Calculated properties

r²SCAN+rVV10 gives the (310) facet of Mg4CdS5 (I-4) a surface energy of 0.87 J/m2.

HSE06 (on a learned potential's structures, which DFT didn't relax again where its forces were small, with any size correction from that potential's own relaxations, and in HSE06's lattice) gives calcium metagermanate perovskite (Pnma) (ion: O, by: vacancy, directions: 3) (remark: here with no correction for the supercell's size) a migration barrier for O by vacancies in all three directions, by HSE06 of 0.29 eV.

r²SCAN+rVV10 predicts that Cs2MgTe2 (P-4m2) has a volume of 40.7 Å³/atom.

a learned potential (on structures that it relaxed and DFT didn't) gives SrCaMn2O6 (Pmn21) (ion: H, by: interstitial, directions: 3) a migration barrier for interstitial H in all three directions, by a learned potential of 0.61 eV.

the study of adsorption in BEEF-vdW (on RPBE's structures) gives the (100) facet of Ti3Ga2Sn (Immm) (slab: large) a spread of the adsorption energy of H over BEEF-vdW's ensemble of 0.07 eV, a spread of the adsorption energy of N over BEEF-vdW's ensemble of 0.25 eV and a spread of the adsorption energy of H less that of N over BEEF-vdW's ensemble of 0.21 eV.

r2SCAN meta-GGA predicts that Sr6Cu7Mn4O10S6 (Cmm2) has a net magnetic moment of 0.00 μB/atom.

r²SCAN+rVV10 predicts that K2TaNCl4 (P4mm) has a formation energy of -1.80 eV/atom.

r²SCAN+rVV10 predicts that PtSnTe (Pca21) has a density of 10.59 g/cm³, an energy above competing phases of -100 meV/atom and a cohesive energy of 4.61 eV/atom.

r2SCAN meta-GGA predicts that K2BiNbO6 (Fm-3m) has a bulk modulus of 156 GPa.

r2SCAN meta-GGA predicts that LaNi2SbP (P4/nmm) has a volume of 17.9 Å³/atom.

HSE06 hybrid DFT predicts that Ba4Ti3O10 (Fmm2) has a calculated band gap of 3.87 eV.

r²SCAN+rVV10 predicts that the (10-14) facet of RbLaSe2 (R-3m) has a surface energy of 0.44 J/m2.

r2SCAN meta-GGA gives Gd6AcSc7O14 (R-3) a largest atomic moment of 6.87 μB, a magnetisation of 0.00 T and a lead of parallel spins over the best other order of -4 meV per magnetic atom.

HSE06 hybrid DFT predicts that BaLaMgRuO6 (I-4) has a calculated least direct gap of 2.60 eV.

r2SCAN meta-GGA gives the (301) facet of Ni5Pt4 (I4/mmm) a work function of 5.05 eV.

r²SCAN+rVV10 gives Hg5Se4S (R3m) a net magnetic moment of 0.00 μB/atom.